First-principles data

crystal & space group & method & remark & ΔEf [eV/atom] & experimental value \\
\hline
Co₂NiW & P4/mmm & PET-OMat-S (machine-learned potential) & - & -0.02 & - \\
CGaOY & P6₃mc & DFT-PBEsol & - & -1.39 & - \\
Ca₂In & I4/mmm & DFT-HSE06 & doubtful: it includes the strain energy of another functional's geometry & -0.34 & - \\
Cd₂SeTe₃Zn₂ & Cm & DFT-HSE06 & doubtful: it includes the strain energy of another functional's geometry & -0.64 & - \\
AsBa₂I & R3m & MACE-MPA-0 (machine-learned potential) & - & -1.51 & - \\
Mg₅S₂SeTe₂ & Cm & DFT-PBEsol & - & -1.12 & - \\
Co₂Fe₃MnNi₂ & C222 & DFT-r2SCAN & doubtful: it relaxed to a cell whose proportions differ from the given one's by over 8% & -0.05 & - \\
In₂RhSc₃ & P4/mmm & DFT-r2SCAN & - & -0.72 & - \\
C₃Ge₄Pb & P3m1 & OFR2 & - & 0.76 & - \\
HfSeTe₇Zr₃ & Pm & rVV10 & - & -0.88 & - \\
In₃P₂Sb & Cm & r²SCAN+SOC & - & -0.28 & - \\
zinc(II) iodide (ZnI₂) & P3̄m1 & BEEF-vdW & - & -0.68 & formation enthalpy = -208 kJ/mol, or -0.719 eV/atom (CdI2 type) \\
BaCSnSr₂ & P4/mmm & DFT (LDA) & - & -0.03 & - \\
BaBi₂S₄ & R3̄m & r²SCAN+rVV10+SOC & - & -0.92 & - \\
GaNOZn & Pca2₁ & BLYP & doubtful: it includes the strain energy of another functional's geometry & -1.14 & - \\
In3Ga5P2As6 & R3m & DFT-HSE06 & - & -0.39 & - \\
BaLu₂S₄ & Fd3̄m & DFT-PBEsol & - & -2.02 & - \\
AgCuZr & P4/nmm & vdW-DF & doubtful: it includes the strain energy of another functional's geometry & -0.03 & - \\
MgNi2P2 & I4/mmm & SCAN & doubtful: it includes the strain energy of another functional's geometry & -0.58 & - \\
NSnZr₂ & R3m & DFT-HSE06 & - & -1.19 & - \\
BaGaSiF & P4/nmm & DFT-HSE06 & - & -1.67 & - \\
HgMg₃Se₄ & P4̄3m & DFT-HSE06 & - & -1.13 & - \\
As₃La₃LuSb₃Y₂ & Cm & optB88-vdW & doubtful: it includes the strain energy of another functional's geometry & -1.41 & - \\
mercury(II) sulfide (HgS) & P4₂/mnm & PET-OMAD-S (machine-learned potential) & - & -0.16 & HgS (α (cinnabar), P3121): formation enthalpy = -58.2 kJ/mol (298 K) \\